DFT results

| compound | space group | functional | net magnetic moment [μB per atom] |
|---|---|---|---|
| MoTeSe | #164 | r²SCAN+D4 | 0.00 |
| AgSbP<sub>14</sub> | #62 | r2SCAN meta-GGA | 0.00 |
| HfTaB4 | P6/mmm | r2SCAN meta-GGA | 0.00 |
| CsCl-type LuAu | - | r2SCAN meta-GGA | 0.00 |
| NaPdSb | #63 | r2SCAN meta-GGA | 0.00 |
| PdP4S5 | Cm | r²SCAN+rVV10 | 0.00 |
| LuHgIn | #186 | r2SCAN meta-GGA | 0.00 |
| Sr<sub>2</sub>C<sub>2</sub>I | #12 | r2SCAN meta-GGA | 0.00 |
| NbCuP<sub>2</sub> | #122 | r2SCAN meta-GGA | 0.00 |
| InAl3Se4 | R3m | r²SCAN+rVV10 | 0.00 |
| NbRuAs | Ima2 | r2SCAN meta-GGA | 0.00 |
| Y3Si2C2 | Cmmm | r2SCAN meta-GGA | 0.00 |
| SrAl<sub>2</sub>H<sub>2</sub> | #164 | DFT (PBEsol) | 0.00 |
| CaCl<sub>2</sub>F<sub>12</sub> | #125 | r2SCAN meta-GGA | 0.00 |
| YNiSb<sub>2</sub> | #129 | r²SCAN+rVV10 | 0.00 |
| BeTh(BO3)2 | C2/c | r2SCAN meta-GGA | 0.00 |